Calculated properties

formula  system  functional  remark  Bader charge q_Bader of that O [e]
interstitial O in amorphous Ga-Zn oxide (Ga:Zn = 5:1)  charge -1, with O bonded to Zn at 1.97 Å, Ga at 2.01 Å, Zn at 2.04 Å  r2SCAN meta-GGA  a learned potential made the glass  -0.95
O_i defect in amorphous In-Ga-Zn oxide, cation ratio In:Ga:Zn = 2:1:1  charge -1, with O bonded to Zn at 1.90 Å, Zn at 1.94 Å, Zn at 1.98 Å  r2SCAN meta-GGA  a learned potential made the glass  -1.07
O interstitial in amorphous InGaZnO4  charge -1, with O bonded to In at 2.10 Å, Zn at 2.11 Å, In at 2.16 Å  r2SCAN meta-GGA  a learned potential made the glass; a lower form of another sort isn't counted  -0.98
O_i defect in amorphous In-Ga-Zn oxide, cation ratio In:Ga:Zn = 1:1:2  charge -1, with O bonded to Zn at 1.97 Å, Zn at 1.99 Å, Ga at 2.07 Å  r2SCAN meta-GGA  a learned potential made the glass  -0.86
O_i defect in amorphous In-Ga-Zn oxide, cation ratio In:Ga:Zn = 2:3:1  charge -1, with O bonded to In at 2.25 Å, In at 2.44 Å, In at 2.56 Å  r2SCAN meta-GGA  a learned potential made the glass  -0.82
O_i defect in amorphous In-Ga-Zn oxide, cation ratio In:Ga:Zn = 3:1:1  charge -1, with O bonded to Ga at 1.93 Å, Ga at 1.95 Å, In at 2.10 Å  r2SCAN meta-GGA  a learned potential made the glass; a lower form of another sort isn't counted  -1.17
oxygen interstitial defect in a-In-Ga-O, In/Ga = 3/1  charge -1, with O bonded to Ga at 1.96 Å, Ga at 2.00 Å, In at 2.17 Å  r2SCAN meta-GGA  a learned potential made the glass  -0.95
O_i defect in amorphous In-Ga-Zn oxide, cation ratio In:Ga:Zn = 1:4:1  charge -1, with O bonded to Ga at 1.96 Å, Zn at 1.98 Å, Ga at 2.04 Å, Ga at 2.11 Å  r2SCAN meta-GGA  a learned potential made the glass  -1.31
interstitial O in amorphous In-Zn oxide (In:Zn = 5:1)  charge -1, with O bonded to In at 2.25 Å, In at 2.26 Å, In at 2.32 Å, In at 2.33 Å  r2SCAN meta-GGA  a learned potential made the glass; a lower form of another sort isn't counted  -1.06